Task: estimate the SevenNet-0 (machine-learned potential) result for Sc3AsSeS in Imm2.
Answer: softest optical mode frequency at q = 0 (negative if unstable) 82.25 cm^-1

Q: What does PET-MAD-S 1.6 (machine-learned potential) give for Ti2NbMo3 in R-3m?
A: The softest optical mode frequency at q = 0 (negative if unstable) is 164.6 cm^-1.

Q: What does PET-OMat-S (machine-learned potential) give for TaAu3Ni in C2/c?
A: The softest optical mode frequency at q = 0 (negative if unstable) is -43.37 cm^-1.

Q: What does r²SCAN+rVV10 give for Mn4PdPtNi4 in P4/m?
A: The softest optical mode frequency at q = 0 (negative if unstable) is 113.5 cm^-1.

Task: estimate the MACE-MPA-0 (machine-learned potential) result for Cd6Ni2Pt in P-3m1.
Answer: softest optical mode frequency at q = 0 (negative if unstable) 18.31 cm^-1

Q: What does MACE-MPA-0 (machine-learned potential) give for Ni2AuCuIn2 in P3m1?
A: The softest optical mode frequency at q = 0 (negative if unstable) is 56.29 cm^-1.

Q: What does MACE-MPA-0 (machine-learned potential) give for Gd2NiAl4Si2 in I4/mmm?
A: The softest optical mode frequency at q = 0 (negative if unstable) is 79.12 cm^-1.

Q: What does GFN1-xTB (tight binding) give for PtS in P42/mmc (+0.75% (001) biaxial strain) (remark: doubtful: it relaxed to a cell whose proportions differ from the given one's by over 8%)?
A: The softest optical mode frequency at q = 0 (negative if unstable) is 76.30 cm^-1.

Q: What does PBEsol give for MgNbCo2 in Fm-3m?
A: The softest optical mode frequency at q = 0 (negative if unstable) is 193.3 cm^-1.

Task: estimate the PET-MAD-S 1.6 (machine-learned potential) result for Mg2SnS2Te in P3m1.
Answer: softest optical mode frequency at q = 0 (negative if unstable) 70.15 cm^-1

Q: What does PET-MAD-S 1.6 (machine-learned potential) give for K2TeCl4Br2 in I4/mmm?
A: The softest optical mode frequency at q = 0 (negative if unstable) is -51.82 cm^-1.

Q: What does LDA give for CS2 in P42/mnm?
A: The softest optical mode frequency at q = 0 (negative if unstable) is 54.85 cm^-1.

Task: estimate the MACE-MPA-0 (machine-learned potential) result for NbCo2NiSi5 in P3m1.
Answer: softest optical mode frequency at q = 0 (negative if unstable) 77.11 cm^-1

Q: What does PET-OMat-S (machine-learned potential) give for KSnH in P21/m?
A: The softest optical mode frequency at q = 0 (negative if unstable) is 66.96 cm^-1.

Q: What does PET-OMat-S (machine-learned potential) give for MgAu2In in Fm-3m?
A: The softest optical mode frequency at q = 0 (negative if unstable) is 61.36 cm^-1.

Q: What does PET-MAD-S 1.6+D3(BJ) (machine-learned potential) give for C7H7NO3S in P-1 (pressurized to 2 GPa)?
A: The softest optical mode frequency at q = 0 (negative if unstable) is 65.25 cm^-1.

Task: estimate the PBEsol result for Sn6PdSe2 in P-62m.
Answer: softest optical mode frequency at q = 0 (negative if unstable) -63.64 cm^-1

Task: estimate the PBEsol result for AuAlS2 in R3m.
Answer: softest optical mode frequency at q = 0 (negative if unstable) -78.52 cm^-1, threshold energy for strong absorption (10 per micrometer) 2.065 eV, R(589 nm) 37.62 %, index of refraction at 589 nm 4.104, extinction coefficient k at 589 nm 0.519 and index of refraction at 193 nm 2.626

Q: What does PET-OMAD-S (machine-learned potential) give for Cu6Sn2BiSb in P-6m2?
A: The softest optical mode frequency at q = 0 (negative if unstable) is -31.52 cm^-1.

Q: What does MACE-MPA-0 (machine-learned potential) give for RuIrNi2Cu8 in I4/mmm?
A: The softest optical mode frequency at q = 0 (negative if unstable) is 70.89 cm^-1.

Task: estimate the HSE06 result for FeNiAl2 in P4/mmm.
Answer: softest optical mode frequency at q = 0 (negative if unstable) 198.5 cm^-1

Task: estimate the PET-MAD-S 1.6+D3(BJ) (machine-learned potential) result for CO2 in P42/mnm (at 1.5 GPa).
Answer: softest optical mode frequency at q = 0 (negative if unstable) 120.5 cm^-1

Task: estimate the PET-OMat-S (machine-learned potential) result for Ta3TiMn8Ga4 in Pm-3m.
Answer: softest optical mode frequency at q = 0 (negative if unstable) 129.1 cm^-1

Q: What does vdW-DF2 give for L10 NiFe in P4/mmm (+2.25% uniaxial strain along [110])?
A: The softest optical mode frequency at q = 0 (negative if unstable) is 145.0 cm^-1.

Task: estimate the vdW-DF2 result for FrCu3S2 in P-3m1 (remark: doubtful: it relaxed to a cell whose proportions differ from the given one's by over 8%).
Answer: softest optical mode frequency at q = 0 (negative if unstable) 50.00 cm^-1

Q: What does PET-MAD-S 1.6 (machine-learned potential) give for HfZr4N5 in I4/mmm?
A: The softest optical mode frequency at q = 0 (negative if unstable) is 86.26 cm^-1.

Task: estimate the SevenNet-0 (machine-learned potential) result for Zn2MgSi2O7 in P-421m.
Answer: softest optical mode frequency at q = 0 (negative if unstable) -172.0 cm^-1

Task: estimate the optB88-vdW result for PbTa2O6 in P4/mmm.
Answer: softest optical mode frequency at q = 0 (negative if unstable) 35.69 cm^-1

Task: estimate the PBEsol result for Rh2Pt2Cu3 in C2/m.
Answer: softest optical mode frequency at q = 0 (negative if unstable) 108.4 cm^-1

Q: What does CHGNet 0.3.0 (machine-learned potential) give for Ca2PtAu in Amm2 (+2.4% uniaxial strain along [100], other dimensions held)?
A: The softest optical mode frequency at q = 0 (negative if unstable) is 42.89 cm^-1.

Task: estimate the PET-OMat-S (machine-learned potential) result for VWO5 in Cm.
Answer: softest optical mode frequency at q = 0 (negative if unstable) 92.25 cm^-1

Task: estimate the PET-OMat-S (machine-learned potential) result for OsNi4 in Immm.
Answer: softest optical mode frequency at q = 0 (negative if unstable) 97.82 cm^-1